DFT results

With transition-state theory on rev-vdW-DF2//r2SCAN+rVV10, we obtain for the reaction O-H* + MoOCl4 → O-MoOCl3* + HCl at a full inhibitor layer of bis(dimethylamino)dimethylsilane (bound by SiMe2(NMe2)2 + H* → SiC4H12N* + C2H7N; 2.1 per nm²) on amorphous SiO2 with 4.1 OH per nm² (1.45 nm² cell, gas at 10 Pa) (remark: not checked against measurements; one patch of a glass that a learned potential made; the adsorbed precursor is ionized, so this holds only at about one per cell; the slab has a lower form; with estimated vibrations) a common logarithm of the net per-site reaction rate in s⁻¹ at 250 °C, competition from other reactions ignored of -6.0, a common logarithm of the net per-site reaction rate in s⁻¹ at 400 °C, competition from other reactions ignored of -4.9 and a common logarithm of the net per-site reaction rate in s⁻¹ at 550 °C, competition from other reactions ignored of -4.2.